Within GGA-PBEsol, interstitial potassium (K(i)) diffusion in zinc blende InP (path: the lowest for long-range travel, charge +1) is found to have a migration barrier Em of 1.21 eV.
Indium diffusion via vacancies in Ni2Si (space group Pnma) (on Ni's site, paired with a vacancy of Ni, axes b < a < c) was studied in PBEsol on r2SCAN geometries (remark: not checked against measurements; activation energies built on it missed their lab check), where its migration energy along [100] equals 1.55 eV, its upper limit of the migration energy within the (001) plane equals 1.55 eV, its Em (3D), upper bound equals 1.68 eV and its maximum saddle-point energy of the dopant-moving jumps, with the lowest dopant–vacancy pair as zero equals 1.03 eV.
Within optB86b-vdW on r2SCAN geometries, calcium diffusion via vacancies in Al3Sc (space group Pm-3m) (on Al's site, paired with a vacancy of Al) (remark: not checked against measurements; activation energies built on it missed their lab check) is found to have a migration barrier in all three dimensions of 1.30 eV and a maximum saddle-point energy of the dopant-moving jumps, with the lowest dopant–vacancy pair as zero of 1.30 eV.
Within HSE06 on r2SCAN geometries, Mo migration by the interstitial mechanism in NbB2 (space group P6/mmm) (remark: not checked against measurements; a hybrid on so coarse a k-mesh is unreliable in a metal) is found to have a migration barrier within the (001) plane of 2.40 eV.